Simulation summary

Compound & Space group & System & Theory & Remark & Result \\
\hline
SrInO4N & P21/c, #14 & - & r²SCAN & - & density 4.81 g/cm³; energy above competing phases 80 meV/atom; cohesive energy 4.57 eV/atom \\
Mn3BC & Cmcm, #63 & double counting: fixed, bands: pbesol, kelvin: 600 & PBEsol+DMFT at 600 K with a fixed double counting, paramagnetic & - & paramagnet's gap by DMFT 0.0 eV; mass enhancement by DMFT 3.65; electronic heat capacity coefficient γ by DMFT, per formula unit 70.0 mJ/(mol K²); paramagnet's largest lasting local moment along one axis by DMFT 1.73 μB; largest instantaneous local moment along one axis by DMFT 2.54 μB \\
RuTa2Si & P42/n, #86 & (120)-oriented surface & r²SCAN & - & surface energy 2.5 J/m² \\
Sc3B & P63/mmc, #194 & - & r²SCAN & the magnetic order is undecided & net magnetic moment 0.3 μB per atom \\
SnCr2Te5 & P3, #143 & - & r²SCAN+rVV10 & - & formation energy -0.3 eV per atom \\
zinc titanium nitride (ZnTiN2) & P-4m2, #115 & no spin & r²SCAN & - & volume 12 Å³ per atom \\
rock-salt manganese mononitride & Fm-3m, #225 & - & r²SCAN & - & volume 9 Å³ per atom \\
AlSc2BiTe5 & P63/mmc, #194 & - & r²SCAN+rVV10 & the magnetic order is undecided & net magnetic moment 0.0 μB per atom \\
half-Heusler NiYSb & - & - & r²SCAN & - & net magnetic moment 0.0 μB per atom \\
rubidium hexafluorogermanate (Rb2GeF6) & P63mc, #186 & - & r²SCAN & - & formation energy -3.0 eV per atom \\
VBi2LiO6 & Cc, #9 & - & r²SCAN+rVV10 & - & shear modulus 25 GPa; Young's modulus 64 GPa \\
Mo4CH2 & Pbam, #55 & (130)-oriented surface & r²SCAN & - & work function 4.1 eV \\
Ta2CoS6 & Pm, #6 & - & r²SCAN+rVV10 & - & volume 19 Å³ per atom \\
Ni3Ga2Ge & P6/mmm & - & r²SCAN & - & formation energy -0.3 eV per atom \\
Tc4RbO8 & I4/m, #87 & - & r²SCAN & - & volume 12 Å³ per atom \\
Ni2V3Ge & Fd-3m, #227 & - & r²SCAN & - & bulk modulus 189 GPa \\
V4PoTe3 & Pmm2, #25 & - & a test of r²SCAN+rVV10's magnetic order (no splitting calculated) & not an altermagnet, but too close in energy to one to be ranked & mean altermagnetic splitting in HSE06 0.000 eV \\
SnCo6La12 & Im-3, #204 & - & r²SCAN & the magnetic order is undecided & largest atomic moment 0.94 μB; magnetisation 0.01 T; size of the spin polarisation at Fermi level 1 %; lead of parallel spins over the best other order -17 meV per magnetic atom \\
Ru4VSi3 & Im-3m, #229 & - & r²SCAN & the magnetic order is undecided & largest atomic moment 1.00 μB; magnetisation 0.12 T; size of the spin polarisation at Fermi level 100 %; lead of parallel spins over the best other order 1 meV per magnetic atom \\
double perovskite ReBa2LiO6 & - & - & r²SCAN & - & computed band gap 2.3 eV \\
RhZn2BiO5 & Cmmm, #65 & - & r²SCAN+rVV10 & - & computed band gap 0.0 eV \\
VNbO5 & Pnma, #62 & - & r²SCAN & - & electronic permittivity by r2SCAN 4.83 \\
SrRuO3(O2) & C2/m & - & r²SCAN & - & largest atomic moment 1.42 μB; magnetisation 0.00 T; lead of parallel spins over the best other order -166 meV per magnetic atom \\
Si2Se3 & R-3 & - & r²SCAN+rVV10 & - & volume 26 Å³ per atom \\